DFT results

amorphous In-Ga-Zn oxide (In:Ga:Zn = 1:3:6), Zn atom (neighbours O at 1.90, 1.93, 1.99 and 2.17 Å; nearest metal Zn at 3.04 Å; 4.34 Å from the defect) at an O vacancy (charge +1; the missing O was bonded to 2 Ga and 1 Zn; nearest metals Ga at 1.8 Å, Zn at 2.2 Å, Ga at 2.3 Å, Zn at 3.1 Å and Ga at 3.1 Å) by LAK on r2SCAN geometries (remark: a learned potential made the glass; it may ionize in a larger cell; this form is never the stable one in HSE06) → net s spin on the atom (in its PAW sphere) 0.003 electrons, net p spin on the atom (in its PAW sphere) 0.002 electrons, net d spin on the atom (in its PAW sphere) 0.002 electrons
InGaZnO4 in the amorphous state, Zn atom (neighbours O at 1.91, 1.97, 2.02 and 2.15 Å; nearest metal Ga at 2.80 Å; 4.22 Å from the defect) at an O vacancy holding one H (charge 0; as H on metal; the missing O was bonded to 2 Ga and 1 Zn; nearest metals Ga at 1.9 Å, Zn at 2.5 Å, Ga at 2.9 Å, Ga at 3.0 Å and In at 3.6 Å) by LAK on r2SCAN geometries (remark: a learned potential made the glass; this form is never the stable one in HSE06) → net s spin on the atom (in its PAW sphere) 0.003 electrons, net p spin on the atom (in its PAW sphere) 0.014 electrons, net d spin on the atom (in its PAW sphere) 0.023 electrons
amorphous In-Ga-Zn-O (In:Ga:Zn = 1:1:2), Zn atom (neighbours O at 1.99, 2.03, 2.05 and 2.07 Å; H at 1.71 Å; nearest metal Zn at 2.91 Å; 1.71 Å from the defect) at interstitial H (charge 0; as H on metal; nearest metals Zn at 1.7 Å, Zn at 1.7 Å, Ga at 2.7 Å, Zn at 3.1 Å and In at 3.2 Å) by LAK on r2SCAN geometries (remark: a learned potential made the glass; the structure isn't a minimum in HSE06; this form is never the stable one in HSE06) → net s spin on the atom (in its PAW sphere) -0.006 electrons, net p spin on the atom (in its PAW sphere) 0.002 electrons, net d spin on the atom (in its PAW sphere) 0.067 electrons
amorphous In-Ga-Zn-O (In:Ga:Zn = 1:2:1), Ga atom (neighbours O at 1.84, 1.87 and 1.91 Å; nearest metal Ga at 3.04 Å; 1.8 Å from the defect) with the most spin in its sphere at an O vacancy (charge +1; the missing O was bonded to 1 In, 2 Ga and 1 Zn; nearest metals Ga at 1.8 Å, In at 1.9 Å, Ga at 2.5 Å, Zn at 2.6 Å and Ga at 3.8 Å) by r²SCAN (remark: a learned potential made the glass; this form is never the stable one in HSE06) → net s spin on the atom (in its PAW sphere) 0.079 electrons, net p spin on the atom (in its PAW sphere) 0.086 electrons, net d spin on the atom (in its PAW sphere) 0.007 electrons
amorphous In-Ga oxide (In:Ga = 1:5), In atom (neighbours O at 2.09, 2.12, 2.18, 2.23 and 2.28 Å; nearest metal Ga at 3.13 Å; 6.49 Å from the defect) at an O vacancy holding one H (charge 0; as H on metal; the missing O was bonded to 3 Ga; nearest metals Ga at 1.7 Å, Ga at 1.8 Å, Ga at 2.2 Å, Ga at 3.4 Å and Ga at 3.5 Å) by HSE06 on r2SCAN geometries (remark: a learned potential made the glass; it may ionize in a larger cell; this form is never the stable one in HSE06) → net s spin on the atom (in its PAW sphere) 0.006 electrons, net p spin on the atom (in its PAW sphere) 0.001 electrons, net d spin on the atom (in its PAW sphere) 0.000 electrons
amorphous In-Ga-Zn-O (In:Ga:Zn = 3:1:1), In atom (neighbours O at 2.12, 2.12, 2.13, 2.19 and 2.27 Å; nearest metal In at 3.10 Å; 4.94 Å from the defect) at an O vacancy (charge +1; the missing O was bonded to 2 In, 1 Ga and 1 Zn; nearest metals Ga at 1.9 Å, In at 2.4 Å, In at 2.5 Å, Zn at 2.5 Å and In at 3.6 Å) by LAK on r2SCAN geometries (remark: a learned potential made the glass; it may ionize in a larger cell; this form is never the stable one in HSE06) → net s spin on the atom (in its PAW sphere) 0.008 electrons, net p spin on the atom (in its PAW sphere) 0.002 electrons, net d spin on the atom (in its PAW sphere) 0.000 electrons
amorphous Ga-Zn-O with Ga:Zn = 5:1, Ga atom (neighbours O at 1.90, 1.95, 1.96, 2.00, 2.02 and 2.05 Å; nearest metal Ga at 2.78 Å; 4.7 Å from the defect) at an O vacancy holding one H (charge 0; as H on metal; the missing O was bonded to 3 Ga; nearest metals Ga at 1.6 Å, Ga at 1.8 Å, Ga at 2.3 Å, Ga at 3.4 Å and Ga at 3.5 Å) by HSE06 on r2SCAN geometries (remark: a learned potential made the glass; this form is never the stable one in HSE06) → net s spin on the atom (in its PAW sphere) 0.003 electrons, net p spin on the atom (in its PAW sphere) 0.003 electrons, net d spin on the atom (in its PAW sphere) 0.001 electrons
Ga2O3 in the amorphous state, Ga atom (neighbours O at 1.82, 1.83, 1.87 and 1.88 Å; nearest metal Ga at 2.90 Å; 4.58 Å from the defect) at an O vacancy holding one H (charge 0; as H on metal; the missing O was bonded to 4 Ga; nearest metals Ga at 1.6 Å, Ga at 2.0 Å, Ga at 2.2 Å, Ga at 2.2 Å and Ga at 3.3 Å) by r²SCAN (remark: a learned potential made the glass; it may ionize in a larger cell; this form is never the stable one in HSE06) → net s spin on the atom (in its PAW sphere) 0.005 electrons, net p spin on the atom (in its PAW sphere) 0.005 electrons, net d spin on the atom (in its PAW sphere) 0.001 electrons
amorphous In-Ga-Zn-O (In:Ga:Zn = 5:1:3), Zn atom (neighbours O at 2.02, 2.03, 2.10, 2.16 and 2.42 Å; H at 1.74 Å; nearest metal Zn at 2.98 Å; 1.74 Å from the defect) at interstitial H (charge 0; as H on metal; nearest metals Zn at 1.7 Å, In at 2.7 Å, In at 2.9 Å, Zn at 2.9 Å and In at 3.5 Å) by HSE06 on r2SCAN geometries (remark: a learned potential made the glass; the structure isn't a minimum in HSE06; this form is never the stable one in HSE06) → net s spin on the atom (in its PAW sphere) 0.002 electrons, net p spin on the atom (in its PAW sphere) 0.019 electrons, net d spin on the atom (in its PAW sphere) 0.058 electrons
amorphous In-Ga-Zn-O (In:Ga:Zn = 1:1:4), Zn atom (neighbours O at 1.92, 1.93, 2.02 and 2.04 Å; nearest metal Ga at 2.88 Å; 2.36 Å from the defect) at interstitial H (charge 0; as H on metal; nearest metals Zn at 1.8 Å, Zn at 2.1 Å, Ga at 2.4 Å, Zn at 2.4 Å and Zn at 2.9 Å) by r²SCAN (remark: a learned potential made the glass; this form is never the stable one in HSE06) → net s spin on the atom (in its PAW sphere) -0.003 electrons, net p spin on the atom (in its PAW sphere) -0.003 electrons, net d spin on the atom (in its PAW sphere) 0.004 electrons
amorphous In-Ga-Zn oxide (In:Ga:Zn = 5:1:6), O atom (neighbours In at 2.09 Å (which has 5 O), In at 2.15 Å (6 O), In at 2.36 Å (5 O), In at 2.41 Å (5 O); 3.05 Å from the defect) at an O vacancy (charge +1; the missing O was bonded to 2 In and 2 Zn; nearest metals In at 2.0 Å, Zn at 2.0 Å, In at 2.5 Å, Zn at 2.7 Å and Zn at 3.1 Å) by r²SCAN (remark: a learned potential made the glass; it may ionize in a larger cell; this form is never the stable one in HSE06) → net s spin on the atom (in its PAW sphere) 0.010 electrons, net p spin on the atom (in its PAW sphere) 0.031 electrons
amorphous In-Ga-Zn-O (In:Ga:Zn = 2:3:1), O atom (neighbours Ga at 1.84 Å (which has 5 O), Zn at 2.00 Å (5 O), In at 2.20 Å (5 O), In at 2.20 Å (6 O); 2.96 Å from the defect) at an O vacancy (charge +1; the missing O was bonded to 2 In and 2 Ga; nearest metals In at 2.0 Å, In at 2.4 Å, Ga at 2.4 Å, Ga at 2.7 Å and Zn at 3.1 Å) by HSE06 on r2SCAN geometries (remark: a learned potential made the glass; it may ionize in a larger cell; this form is never the stable one in HSE06) → net s spin on the atom (in its PAW sphere) 0.007 electrons, net p spin on the atom (in its PAW sphere) 0.035 electrons
amorphous Ga-Zn oxide (Ga:Zn = 2:1), Ga atom (neighbours O at 1.85, 1.88, 1.91 and 1.97 Å; nearest metal Ga at 3.08 Å; 3.93 Å from the defect) at an O vacancy (charge +1; the missing O was bonded to 3 Ga; nearest metals Ga at 1.6 Å, Ga at 1.8 Å, Ga at 1.9 Å, Ga at 3.3 Å and Zn at 3.5 Å) by HSE06 on r2SCAN geometries (remark: a learned potential made the glass; it may ionize in a larger cell; this form is never the stable one in HSE06) → net s spin on the atom (in its PAW sphere) 0.011 electrons, net p spin on the atom (in its PAW sphere) 0.006 electrons, net d spin on the atom (in its PAW sphere) 0.000 electrons
amorphous Ga-Zn-O with Ga:Zn = 1:2, H atom (neighbours Zn at 1.61 Å (which has 3 O), Zn at 1.75 Å (4 O); nearest O at 2.53 and 2.53 Å) at an O vacancy holding one H (charge 0; as H on metal; the missing O was bonded to 1 Ga and 2 Zn; nearest metals Zn at 1.4 Å, Zn at 2.0 Å, Ga at 2.6 Å, Ga at 3.2 Å and Zn at 3.5 Å) by HSE06 on r2SCAN geometries (remark: a learned potential made the glass; this form is never the stable one in HSE06) → net s spin on the atom (in its PAW sphere) 0.002 electrons
amorphous In-Zn-O with In:Zn = 1:3, Zn atom (neighbours O at 1.85, 1.87 and 2.24 Å; nearest metal Zn at 2.67 Å; 2.44 Å from the defect) at an O vacancy (charge +1; the missing O was bonded to 2 In and 2 Zn; nearest metals In at 2.0 Å, Zn at 2.4 Å, In at 2.5 Å, Zn at 2.7 Å and Zn at 2.8 Å) by LAK on r2SCAN geometries (remark: a learned potential made the glass; it may ionize in a larger cell; this form is never the stable one in HSE06) → net s spin on the atom (in its PAW sphere) 0.009 electrons, net p spin on the atom (in its PAW sphere) 0.020 electrons, net d spin on the atom (in its PAW sphere) 0.019 electrons
amorphous Ga-Zn-O with Ga:Zn = 1:5, O atom (neighbours Ga at 1.85 Å (which has 4 O), Ga at 1.89 Å (4 O), Ga at 1.97 Å (3 O); 3.5 Å from the defect) at an O vacancy holding one H (charge 0; as H on metal; the missing O was bonded to 1 Ga and 3 Zn; nearest metals Ga at 1.6 Å, Zn at 2.0 Å, Zn at 2.1 Å, Zn at 2.8 Å and Ga at 3.2 Å) by r²SCAN (remark: a learned potential made the glass; this form is never the stable one in HSE06) → net s spin on the atom (in its PAW sphere) 0.006 electrons, net p spin on the atom (in its PAW sphere) 0.034 electrons
amorphous In-Ga-Zn-O (In:Ga:Zn = 3:1:2), Zn atom (neighbours O at 1.85, 1.88 and 1.93 Å; nearest metal Ga at 2.78 Å; 2.17 Å from the defect) at an O vacancy (charge +1; the missing O was bonded to 1 In and 2 Zn; nearest metals In at 2.0 Å, Zn at 2.1 Å, Zn at 2.2 Å, In at 3.3 Å and Ga at 3.5 Å) by LAK on r2SCAN geometries (remark: a learned potential made the glass; this form is never the stable one in HSE06) → net s spin on the atom (in its PAW sphere) 0.001 electrons, net p spin on the atom (in its PAW sphere) 0.010 electrons, net d spin on the atom (in its PAW sphere) 0.012 electrons
amorphous In-Ga-Zn-O (In:Ga:Zn = 1:3:2), In atom (neighbours O at 2.09, 2.10, 2.22, 2.42 and 2.47 Å; nearest metal Zn at 3.14 Å; 2.26 Å from the defect) with the most spin in its sphere at an O vacancy (charge +1; the missing O was bonded to 1 In, 1 Ga and 1 Zn; nearest metals In at 2.3 Å, Zn at 2.3 Å, Ga at 2.6 Å, Zn at 3.2 Å and Ga at 3.6 Å) by r²SCAN (remark: a learned potential made the glass; it may ionize in a larger cell; this form is never the stable one in HSE06) → net s spin on the atom (in its PAW sphere) 0.073 electrons, net p spin on the atom (in its PAW sphere) 0.048 electrons, net d spin on the atom (in its PAW sphere) 0.013 electrons
amorphous In-Ga-Zn oxide (In:Ga:Zn = 2:1:1), In atom (neighbours O at 2.10, 2.11, 2.12, 2.18 and 2.19 Å; nearest metal In at 3.07 Å; 4.87 Å from the defect) at an O vacancy (charge +1; the missing O was bonded to 2 In and 2 Zn; nearest metals In at 2.1 Å, Zn at 2.2 Å, In at 2.3 Å, Zn at 2.5 Å and Zn at 3.5 Å) by r²SCAN (remark: a learned potential made the glass; it may ionize in a larger cell; this form is never the stable one in HSE06) → net s spin on the atom (in its PAW sphere) 0.002 electrons, net p spin on the atom (in its PAW sphere) 0.001 electrons, net d spin on the atom (in its PAW sphere) 0.000 electrons
amorphous In-Ga-Zn-O (In:Ga:Zn = 1:4:1), Ga atom (neighbours O at 1.86, 1.92, 1.95, 1.99 and 2.02 Å; nearest metal Ga at 2.83 Å; 2.03 Å from the defect) at an O vacancy (charge +1; the missing O was bonded to 3 Ga; nearest metals Ga at 1.7 Å, Ga at 2.0 Å, Ga at 2.1 Å, Ga at 2.8 Å and Ga at 3.4 Å) by r²SCAN (remark: a learned potential made the glass; this form is never the stable one in HSE06) → net s spin on the atom (in its PAW sphere) 0.004 electrons, net p spin on the atom (in its PAW sphere) 0.007 electrons, net d spin on the atom (in its PAW sphere) 0.006 electrons